Relaxed structures from a DFT study of interstitial H near the interface of amorphous Al2O3 on ZnO(11-20)

They can include metastable forms and reference structures, such as a clean host or a free molecule. Learned potentials proposed many of the starting structures, and made any amorphous part.

A periodic cell (Al50HO139Zn64, charge +1), relaxed in HSE06:
254
Lattice="11.2082 0 0 0 10.4233 0 0 0 24.4161" pbc="T T T"
Zn 7.54 2.708 0.237
O 3.943 7.169 0.495
O 9.649 1.753 0.569
Zn 3.829 5.166 0.608
O 7.558 10.053 0.581
Zn 9.546 10.217 0.579
O 1.858 4.639 0.743
O 7.561 4.609 0.698
O 3.773 2.091 0.826
Zn 1.852 2.63 0.772
O 9.468 7.298 0.82
Zn 1.998 7.926 0.769
Zn 7.626 7.935 0.808
O 1.999 9.824 0.795
Zn 3.742 0.083 0.909
Zn 9.311 5.264 0.916
O 6.703 2.084 2.194
Zn 10.332 2.526 2.246
Zn 6.633 5.195 2.244
Zn 4.824 7.807 2.247
Zn 6.713 0.132 2.281
O 4.721 4.651 2.28
O 6.675 7.196 2.337
O 4.863 9.797 2.317
O 10.377 9.778 2.33
Zn 1.026 10.409 2.333
O 1.025 1.975 2.368
Zn 4.864 2.683 2.383
O 10.396 4.527 2.358
O 1.114 7.184 2.414
Zn 10.47 7.823 2.418
Zn 1.024 5.231 2.459
O 3.886 1.963 3.936
O 9.457 1.956 3.917
Zn 7.597 2.615 3.851
O 7.573 4.587 3.917
Zn 3.861 5.222 3.948
O 3.899 7.2 3.894
O 7.603 9.778 3.868
Zn 3.885 10.4 3.93
Zn 9.466 10.4 3.946
Zn 2.009 2.568 3.962
O 2.009 4.55 3.996
Zn 9.446 5.161 3.983
O 9.479 7.144 3.984
Zn 2.034 7.83 4.009
Zn 7.61 7.792 3.951
O 2.011 9.8 3.969
O 6.688 1.941 5.51
Zn 10.404 2.55 5.533
Zn 6.67 5.172 5.54
Zn 4.822 7.779 5.542
O 4.821 9.757 5.531
Zn 6.688 10.382 5.49
O 1.067 1.938 5.577
Zn 4.821 2.572 5.555
O 10.412 4.53 5.586
O 4.798 4.553 5.557
Zn 1.068 5.164 5.609
O 1.086 7.144 5.607
O 6.685 7.151 5.577
Zn 10.42 7.763 5.588
O 10.406 9.744 5.569
Zn 1.058 10.383 5.573
Zn 7.633 2.531 7.124
O 7.623 4.506 7.144
O 7.649 9.708 7.089
Zn 3.845 10.366 7.118
O 3.881 1.926 7.171
O 9.496 1.894 7.175
Zn 2.01 2.549 7.177
O 2.01 4.526 7.223
Zn 3.879 5.148 7.19
Zn 9.493 5.126 7.218
O 3.897 7.126 7.17
O 9.502 7.11 7.218
Zn 2.03 7.749 7.215
Zn 7.63 7.729 7.191
O 1.985 9.728 7.19
Zn 9.509 10.337 7.215
Zn 6.652 10.34 8.617
O 4.811 9.718 8.684
O 1.1 1.897 8.817
O 6.712 1.875 8.775
Zn 4.841 2.508 8.777
Zn 10.426 2.486 8.786
O 4.811 4.484 8.813
O 10.432 4.466 8.838
Zn 1.087 5.121 8.849
Zn 6.68 5.088 8.75
O 6.707 7.068 8.833
Zn 4.845 7.747 8.784
Zn 10.452 7.728 8.808
Zn 1.087 10.335 8.824
O 1.112 7.107 8.864
O 10.413 9.707 8.882
O 7.648 9.556 10.211
O 7.638 4.44 10.338
O 9.496 1.792 10.418
O 3.972 1.9 10.445
Zn 7.631 2.45 10.395
Zn 2.11 2.535 10.354
Zn 3.908 5.093 10.446
O 9.57 7.034 10.437
O 3.945 7.058 10.403
Zn 7.681 7.539 10.449
Zn 2.113 7.734 10.416
O 2.081 9.704 10.402
Zn 3.972 10.322 10.394
O 2.021 4.517 10.479
Zn 9.519 5.031 10.483
Zn 9.519 10.238 10.57
H 6.815 9.615 10.762
O 5.34 9.502 11.486
Zn 10.531 2.381 11.945
O 1.212 1.802 12.002
Zn 6.789 5.03 12.025
Zn 4.918 7.702 12.014
O 6.762 1.836 12.148
Zn 4.848 2.474 12.123
O 10.539 4.35 12.082
O 4.888 4.498 12.127
Zn 10.486 7.626 12.065
Zn 1.217 10.221 12.099
Zn 1.151 5.158 12.188
O 6.796 7.004 12.25
O 1.25 7.205 12.232
O 10.509 9.611 12.212
Zn 6.445 10.336 12.75
O 8.058 4.154 13.142
O 8.039 9.29 13.21
O 2.763 9.456 13.209
O 2.468 4.231 13.344
O 9.299 6.541 13.254
O 9.333 1.542 13.435
O 3.591 1.681 13.443
Al 2.053 2.516 13.423
O 3.801 6.808 13.403
Al 7.801 2.486 13.472
Al 4.008 5.048 13.645
Al 7.895 7.561 13.573
Al 2.346 7.789 13.554
Al 9.711 4.838 13.659
Al 9.595 9.975 13.908
Al 3.703 0.122 14.24
O 0.649 2.871 14.385
O 0.25 5.54 14.357
O 5.426 10.212 14.482
O 11.152 0.293 14.608
O 9.976 8.399 14.842
O 6.834 2.046 14.863
Al 10.438 1.977 14.852
O 4.908 4.197 14.888
O 9.559 3.696 15.07
Al 11.158 7.083 15.12
O 1.392 8.146 15.059
O 7.543 7.371 15.327
Al 1.308 4.336 15.365
Al 6.795 0.351 15.474
O 8.549 10.417 15.534
O 2.591 0.298 15.673
O 2.788 5.558 15.673
Al 0.998 9.846 15.707
Al 6.171 3.265 15.977
O 2.455 3.037 16.068
Al 3.791 4.154 16.317
O 6.87 4.902 16.268
O 4.993 7.749 16.343
Al 9.003 7.85 16.268
Al 6.343 6.582 16.431
O 10.162 1.837 16.607
O 10.319 6.702 16.619
Al 9.958 3.592 16.798
O 4.701 2.668 16.942
O 0.32 4.418 16.873
Al 3.178 1.582 16.966
Al 3.457 6.745 16.985
O 6.327 0.112 17.12
Al 9.472 0.217 17.102
O 11.142 9.771 17.203
O 7.303 2.79 17.366
O 4.542 5.379 17.5
O 1.742 6.819 17.711
O 8.747 8.835 17.685
Al 5.023 9.128 17.688
O 3.914 0.069 17.864
Al 7.429 4.623 17.936
Al 0.176 5.93 17.979
O 7.22 6.632 18.002
O 9.193 4.474 18.15
Al 7.043 1.316 18.263
O 3.877 7.892 18.419
O 2.146 1.593 18.493
O 8.688 0.768 18.623
O 2.799 4.156 18.92
Al 7.617 8.129 18.88
Al 11.113 9.047 18.859
Al 1.329 3.076 19.14
Al 4.514 4.53 19.082
O 10.695 7.326 19.117
Al 2.353 7.646 19.148
Al 2.833 0.133 19.237
O 6.27 4.203 19.247
O 6.155 9.118 19.16
O 1.64 9.24 19.304
O 10.87 2.414 19.359
O 0.393 4.769 19.395
Al 9.977 3.977 19.741
O 6.299 1.505 19.935
Al 9.701 1.289 20.094
O 10.398 9.972 20.178
O 8.653 2.803 20.297
Al 6.988 3.166 20.535
O 2.186 6.644 20.492
O 8.173 7.757 20.494
Al 5.746 10.281 20.463
Al 9.81 6.981 20.646
Al 2.346 4.816 20.708
O 3.942 10.31 20.66
O 4.206 4.752 20.817
O 1.757 3.067 20.906
O 9.486 5.255 20.898
O 6.894 4.402 21.816
O 11.047 7.667 21.754
O 6.665 9.666 21.834
Al 10.888 9.934 21.945
O 1.396 0.163 22.003
O 10.15 1.183 21.956
Al 5.306 5.094 22.13
O 5.472 6.853 22.137
Al 1.612 7.119 22.141
Al 7.112 7.797 22.11
Al 1.65 1.962 22.212
Al 3.15 10.118 22.338
O 1.844 5.302 22.384
Al 8.674 4.959 22.5
O 2.946 8.284 22.521
O 3.309 1.575 22.71
O 8.495 6.808 22.765
O 8.807 3.316 23.085
Al 10.125 2.27 23.361
Al 4.587 7.93 23.395
O 10.168 9.241 23.427
O 0.679 2.724 23.507
O 4.641 4.169 23.506
Al 10.224 7.389 23.543
O 6.13 1.576 23.621
O 10.312 5.34 23.583
O 4.527 9.814 23.561
Al 6.369 10.167 23.599
Al 4.56 2.394 23.664
Al 0.85 5.144 23.782
O 6.395 8.255 23.791
O 0.872 7.024 23.903

A periodic cell (Al50HO139Zn64, net moment 1 μB), relaxed in HSE06:
254
Lattice="11.2082 0 0 0 10.4233 0 0 0 24.4161" pbc="T T T"
Zn 7.522 2.708 0.243
O 3.939 7.168 0.497
O 9.668 1.746 0.575
Zn 3.83 5.164 0.599
O 7.55 10.048 0.573
Zn 9.544 10.211 0.576
O 1.858 4.635 0.737
O 7.55 4.608 0.709
O 3.774 2.089 0.825
Zn 1.852 2.629 0.773
O 9.467 7.291 0.817
Zn 1.989 7.922 0.761
Zn 7.624 7.927 0.791
O 1.995 9.82 0.812
Zn 3.74 0.079 0.908
Zn 9.307 5.255 0.909
O 6.711 2.086 2.195
Zn 4.823 7.816 2.247
Zn 6.72 0.132 2.285
Zn 10.341 2.531 2.251
O 4.721 4.656 2.277
Zn 6.633 5.208 2.254
O 6.678 7.211 2.336
O 4.863 9.807 2.324
O 10.375 9.783 2.332
Zn 1.027 10.413 2.349
O 1.036 1.982 2.379
Zn 4.869 2.687 2.381
O 10.399 4.533 2.356
O 1.118 7.19 2.421
Zn 10.471 7.826 2.413
Zn 1.028 5.236 2.457
O 3.9 1.977 3.942
O 9.472 1.972 3.927
Zn 7.608 2.627 3.854
O 7.581 4.602 3.918
Zn 3.867 5.236 3.949
O 3.908 7.215 3.901
Zn 7.619 7.813 3.949
O 7.606 9.8 3.888
Zn 2.019 2.58 3.979
O 2.015 4.564 3.997
Zn 9.456 5.175 3.988
O 9.488 7.16 3.986
Zn 2.041 7.844 4.016
O 2.021 9.816 3.982
Zn 3.899 10.413 3.951
Zn 9.474 10.414 3.956
O 6.707 1.963 5.511
Zn 10.425 2.569 5.548
Zn 6.686 5.195 5.549
Zn 6.705 10.403 5.536
O 1.092 1.959 5.603
Zn 4.839 2.593 5.562
O 4.809 4.578 5.556
O 10.426 4.55 5.585
Zn 1.083 5.182 5.623
O 1.106 7.165 5.619
O 6.698 7.175 5.573
Zn 4.832 7.797 5.554
Zn 10.44 7.785 5.591
O 4.836 9.775 5.554
O 10.42 9.769 5.574
Zn 1.08 10.402 5.6
Zn 7.656 2.546 7.137
O 7.64 4.525 7.139
O 7.643 9.751 7.149
O 3.912 1.946 7.174
O 9.526 1.923 7.19
Zn 2.039 2.566 7.222
O 2.028 4.547 7.231
Zn 9.508 5.15 7.225
Zn 3.894 5.175 7.197
O 9.517 7.133 7.206
O 3.914 7.159 7.19
Zn 2.037 7.772 7.247
Zn 7.653 7.772 7.183
O 2.028 9.754 7.203
Zn 3.894 10.387 7.166
Zn 9.514 10.364 7.228
O 6.747 1.912 8.779
Zn 4.878 2.544 8.782
Zn 10.469 2.519 8.813
O 4.832 4.527 8.81
O 10.442 4.501 8.84
Zn 6.711 5.119 8.759
O 6.745 7.093 8.803
Zn 10.45 7.741 8.823
Zn 4.863 7.756 8.811
O 10.452 9.721 8.848
O 4.845 9.752 8.766
Zn 1.104 10.369 8.831
Zn 6.729 10.355 8.787
O 1.142 1.929 8.864
Zn 1.102 5.128 8.874
O 1.112 7.115 8.873
O 7.652 4.473 10.337
O 9.588 1.832 10.447
O 3.979 1.929 10.407
Zn 7.721 2.492 10.382
Zn 3.901 5.111 10.442
O 3.914 7.088 10.425
O 9.523 7.069 10.428
H 5.892 8.46 10.435
O 2.037 9.708 10.413
O 7.713 9.707 10.363
Zn 3.893 10.367 10.384
Zn 2.105 2.527 10.491
O 2.026 4.518 10.497
Zn 9.524 5.069 10.5
Zn 2.062 7.741 10.472
Zn 7.663 7.711 10.459
Zn 9.59 10.261 10.557
Zn 10.624 2.367 12.028
Zn 6.794 5.059 12.023
O 4.903 9.75 11.963
O 6.79 1.825 12.051
Zn 4.878 2.475 12.086
O 10.516 4.343 12.084
O 4.884 4.499 12.095
Zn 10.442 7.603 12.089
Zn 4.871 7.724 12.06
Zn 6.805 10.218 12.076
O 1.298 1.782 12.153
Zn 1.148 5.083 12.23
O 1.201 7.147 12.243
O 10.512 9.586 12.217
Zn 1.19 10.232 12.161
O 6.721 7.024 12.293
O 8.014 4.111 13.136
O 9.224 6.495 13.223
O 8.058 9.241 13.194
O 2.649 9.399 13.227
O 9.297 1.521 13.426
O 3.717 1.601 13.395
Al 7.755 2.434 13.439
O 2.457 4.167 13.402
O 3.74 6.773 13.401
Al 4.128 10.318 13.546
Al 3.995 5.018 13.602
Al 7.853 7.541 13.604
Al 2.275 7.745 13.586
Al 9.657 4.808 13.654
Al 2.169 2.393 13.763
Al 9.574 9.932 13.914
O 0.56 2.865 14.367
O 0.204 5.534 14.356
O 5.506 9.98 14.501
O 11.082 0.254 14.617
O 6.779 1.994 14.827
O 9.921 8.331 14.845
Al 10.383 1.939 14.854
O 4.91 4.211 14.86
O 9.511 3.695 15.086
O 1.343 8.108 15.091
Al 11.127 7.059 15.152
Al 1.274 4.339 15.301
Al 6.776 0.265 15.398
O 7.513 7.314 15.351
O 8.539 10.383 15.523
O 2.41 0.362 15.724
O 2.736 5.543 15.705
Al 0.975 9.847 15.711
O 2.504 2.982 15.78
Al 6.143 3.214 15.956
Al 3.771 4.146 16.259
O 6.852 4.848 16.262
O 4.969 7.696 16.338
Al 8.965 7.796 16.287
Al 6.299 6.518 16.44
O 10.128 1.817 16.614
O 10.289 6.648 16.644
Al 9.966 3.573 16.787
Al 3.149 1.504 16.857
O 4.639 2.682 16.936
O 0.353 4.366 16.876
Al 3.433 6.735 16.982
O 6.331 0.07 17.082
Al 9.443 0.185 17.087
O 11.078 9.73 17.209
O 7.261 2.741 17.358
O 4.532 5.363 17.476
Al 5.014 9.122 17.618
O 1.719 6.81 17.724
O 8.698 8.787 17.692
O 3.926 0.065 17.843
Al 7.412 4.563 17.919
Al 0.175 5.905 17.981
O 7.191 6.57 18.011
O 9.18 4.425 18.147
Al 7.021 1.257 18.233
O 2.144 1.606 18.439
O 3.853 7.9 18.399
O 8.671 0.734 18.622
O 2.764 4.156 18.883
Al 7.572 8.078 18.872
Al 11.087 9.034 18.859
Al 4.491 4.482 19.035
Al 1.315 3.053 19.115
O 10.681 7.311 19.125
Al 2.338 7.658 19.139
O 6.125 9.088 19.139
Al 2.822 0.139 19.183
O 6.247 4.162 19.234
O 1.617 9.251 19.298
O 10.859 2.39 19.37
O 0.374 4.752 19.403
Al 9.958 3.95 19.738
O 6.283 1.468 19.918
Al 9.678 1.265 20.082
O 10.378 9.952 20.196
O 8.636 2.777 20.306
Al 5.714 10.25 20.432
Al 6.963 3.127 20.511
O 2.172 6.647 20.483
O 8.143 7.726 20.494
Al 9.79 6.958 20.637
O 3.91 10.305 20.641
Al 2.32 4.812 20.669
O 4.183 4.733 20.779
O 1.756 3.05 20.883
O 9.46 5.232 20.894
O 6.868 4.37 21.8
O 11.022 7.621 21.763
O 6.631 9.646 21.82
O 1.378 0.162 22.021
O 10.135 1.182 21.966
Al 10.872 9.941 21.953
Al 5.279 5.074 22.094
O 5.451 6.833 22.136
Al 1.597 7.102 22.132
Al 7.091 7.778 22.1
Al 1.642 1.964 22.201
Al 3.136 10.112 22.319
O 1.829 5.285 22.362
Al 8.64 4.941 22.487
O 2.93 8.276 22.518
O 3.298 1.57 22.707
O 8.465 6.783 22.774
O 8.788 3.31 23.105
Al 10.118 2.273 23.364
Al 4.572 7.921 23.388
O 10.161 9.225 23.425
O 0.674 2.743 23.498
O 4.623 4.162 23.489
Al 10.219 7.365 23.534
O 6.118 1.567 23.621
O 10.305 5.328 23.58
O 4.511 9.807 23.555
Al 6.354 10.157 23.586
Al 4.55 2.388 23.655
Al 0.845 5.117 23.768
O 6.381 8.247 23.784
O 0.872 7.004 23.902

A periodic cell (Al50HO139Zn64, charge -1), relaxed in HSE06:
254
Lattice="11.2082 0 0 0 10.4233 0 0 0 24.4161" pbc="T T T"
Zn 7.513 2.714 0.245
O 3.938 7.173 0.492
O 9.674 1.747 0.585
Zn 3.832 5.17 0.6
O 7.552 10.056 0.55
Zn 9.547 10.215 0.569
O 1.863 4.639 0.741
O 7.549 4.618 0.702
O 3.775 2.093 0.823
Zn 1.856 2.635 0.776
O 9.477 7.293 0.817
Zn 1.994 7.932 0.753
Zn 7.637 7.928 0.764
O 1.993 9.831 0.801
Zn 3.739 0.084 0.901
Zn 9.307 5.257 0.911
O 6.716 2.103 2.179
Zn 6.636 5.221 2.25
Zn 4.83 7.831 2.238
Zn 1.034 0.004 2.345
Zn 6.724 0.148 2.261
Zn 10.35 2.546 2.252
O 4.725 4.667 2.274
O 6.682 7.222 2.298
O 4.869 9.823 2.314
O 10.383 9.795 2.321
O 1.043 1.994 2.383
Zn 4.872 2.699 2.378
O 10.406 4.546 2.353
O 1.131 7.204 2.413
Zn 10.489 7.841 2.401
Zn 1.034 5.25 2.459
Zn 7.615 2.648 3.846
Zn 3.909 0.007 3.95
Zn 9.484 0.014 3.946
O 3.909 1.994 3.937
O 9.478 1.992 3.922
O 7.588 4.619 3.904
O 3.917 7.233 3.882
Zn 7.635 7.839 3.893
O 7.616 9.827 3.857
Zn 2.03 2.6 3.981
O 2.024 4.582 3.994
Zn 9.461 5.196 3.986
Zn 3.876 5.256 3.951
O 9.5 7.18 3.964
Zn 2.057 7.862 4.008
O 2.032 9.834 3.97
Zn 6.709 0.016 5.506
O 6.713 1.994 5.496
Zn 10.433 2.596 5.546
O 4.816 4.596 5.549
Zn 6.694 5.215 5.548
O 6.701 7.192 5.477
Zn 4.843 7.815 5.549
O 4.846 9.797 5.547
O 10.438 9.794 5.55
Zn 1.098 0.002 5.595
O 1.1 1.981 5.596
Zn 4.843 2.615 5.567
O 10.435 4.575 5.573
Zn 1.094 5.203 5.628
O 1.121 7.184 5.6
Zn 10.464 7.811 5.565
Zn 7.657 2.576 7.14
O 7.647 4.549 7.13
Zn 7.685 7.824 7.053
O 7.664 9.802 7.099
O 3.92 1.958 7.17
O 9.533 1.954 7.177
Zn 2.05 2.585 7.223
O 2.034 4.563 7.226
Zn 3.903 5.199 7.202
Zn 9.509 5.181 7.22
O 3.911 7.176 7.158
O 9.543 7.164 7.166
Zn 2.051 7.795 7.238
O 2.043 9.778 7.189
Zn 3.917 10.396 7.183
Zn 9.532 10.398 7.21
O 6.722 7.146 8.57
O 6.751 1.934 8.77
Zn 10.466 2.546 8.812
Zn 4.883 2.568 8.792
O 4.837 4.547 8.802
O 10.446 4.525 8.825
Zn 6.713 5.188 8.765
Zn 4.875 7.755 8.815
Zn 10.482 7.769 8.793
O 4.866 9.746 8.769
O 10.466 9.751 8.82
Zn 1.12 10.394 8.824
Zn 6.733 10.376 8.753
O 1.141 1.954 8.854
Zn 1.111 5.146 8.882
O 1.133 7.132 8.852
Zn 7.67 7.729 10.237
O 7.626 4.516 10.346
O 7.715 9.702 10.303
O 3.979 1.898 10.388
O 9.569 1.861 10.434
Zn 7.692 2.546 10.398
O 3.935 7.133 10.423
O 9.535 7.092 10.363
O 2.038 9.72 10.396
Zn 3.917 10.324 10.401
Zn 2.125 2.548 10.478
O 2.04 4.539 10.497
Zn 9.498 5.095 10.48
Zn 3.925 5.158 10.453
Zn 2.078 7.747 10.475
Zn 9.57 10.288 10.519
H 6.487 7.018 11.062
O 6.774 1.764 12.03
Zn 10.613 2.403 12.002
O 4.929 9.663 11.959
Zn 6.821 10.142 12.027
O 1.281 1.797 12.12
Zn 4.879 2.477 12.065
O 10.521 4.379 12.054
O 4.875 4.466 12.07
Zn 6.792 5.203 12.095
Zn 4.985 7.622 12.136
Zn 10.337 7.616 12.084
Zn 1.163 10.243 12.127
Zn 1.166 5.123 12.24
O 1.114 7.196 12.205
O 10.47 9.61 12.189
O 8.03 4.048 13.046
O 9.113 6.497 13.21
O 8.016 9.176 13.226
O 2.618 9.429 13.203
O 3.588 6.732 13.327
O 6.3 6.699 13.291
O 9.276 1.488 13.429
O 3.707 1.577 13.358
Al 7.731 2.397 13.405
O 2.469 4.17 13.418
Al 2.221 7.773 13.53
Al 4.138 10.292 13.507
Al 9.615 4.816 13.602
Al 4.039 5.038 13.588
Al 2.171 2.398 13.716
Al 7.752 7.501 13.792
Al 9.571 9.919 13.877
O 0.566 2.872 14.338
O 0.199 5.546 14.321
O 5.472 9.989 14.534
O 11.073 0.268 14.601
O 6.807 1.972 14.837
Al 10.386 1.957 14.817
O 9.987 8.341 14.798
O 4.898 4.16 14.854
O 9.501 3.72 15.043
Al 11.158 7.056 15.14
O 1.363 8.115 15.083
Al 1.294 4.35 15.265
Al 6.774 0.237 15.406
O 7.629 7.449 15.571
O 8.55 10.306 15.584
O 2.744 5.538 15.712
Al 0.97 9.845 15.68
O 2.397 0.353 15.754
O 2.487 2.977 15.802
Al 6.139 3.221 15.936
Al 3.767 4.135 16.253
O 6.848 4.871 16.256
Al 9.107 7.982 16.34
Al 6.363 6.56 16.448
O 4.989 7.684 16.375
O 10.129 1.873 16.582
Al 9.947 3.631 16.739
O 10.35 6.726 16.659
O 0.334 4.402 16.831
Al 3.14 1.505 16.861
O 4.636 2.671 16.946
Al 3.444 6.721 16.991
O 6.341 0.053 17.099
Al 9.475 0.288 17.09
O 11.046 9.742 17.176
O 7.246 2.754 17.349
O 4.5 5.334 17.499
Al 5.006 9.112 17.626
O 1.728 6.783 17.724
O 3.933 0.069 17.858
Al 7.382 4.58 17.927
O 8.815 8.766 17.873
Al 0.187 5.9 17.968
O 9.162 4.427 18.135
O 7.137 6.528 18.096
Al 7.004 1.27 18.223
O 3.818 7.92 18.407
O 2.127 1.591 18.45
O 8.67 0.781 18.608
Al 10.976 9.012 18.828
O 2.747 4.13 18.917
Al 7.566 8.039 18.909
Al 4.475 4.452 19.038
Al 1.303 3.032 19.134
Al 2.293 7.66 19.129
O 6.122 9.062 19.148
Al 2.788 0.105 19.165
O 6.228 4.131 19.245
O 10.707 7.273 19.152
O 1.548 9.245 19.27
O 10.847 2.372 19.382
O 0.359 4.728 19.382
Al 9.945 3.94 19.721
O 6.277 1.453 19.919
Al 9.662 1.263 20.095
O 10.339 9.945 20.207
O 8.626 2.773 20.32
Al 5.695 10.234 20.42
Al 6.951 3.113 20.517
O 2.161 6.643 20.481
O 8.145 7.701 20.532
Al 9.796 6.932 20.642
O 3.887 10.285 20.635
Al 2.316 4.805 20.672
O 4.176 4.722 20.787
O 1.728 3.048 20.905
O 9.459 5.212 20.904
O 6.862 4.358 21.807
O 11.013 7.601 21.776
O 6.618 9.641 21.812
Al 10.86 9.939 21.95
O 1.368 0.151 22.025
O 10.133 1.183 21.979
Al 5.275 5.068 22.093
O 5.447 6.825 22.141
Al 1.593 7.096 22.128
Al 7.089 7.766 22.107
Al 1.63 1.952 22.21
Al 3.127 10.105 22.312
O 1.831 5.284 22.368
Al 8.629 4.929 22.493
O 2.924 8.27 22.519
O 3.29 1.564 22.706
O 8.45 6.762 22.805
O 8.781 3.302 23.117
Al 10.118 2.274 23.375
Al 4.568 7.921 23.383
O 10.154 9.219 23.422
O 0.674 2.733 23.513
O 4.619 4.161 23.492
Al 10.22 7.357 23.534
O 4.504 9.807 23.549
O 6.11 1.569 23.61
Al 4.542 2.388 23.649
O 10.31 5.319 23.586
Al 6.348 10.159 23.57
Al 0.848 5.122 23.774
O 6.374 8.252 23.779
O 0.873 7.004 23.906
